DFT results

RuGe (Pm-3m, #221)
functional: DFT-LDA
volume: 13.2 Å^3/atom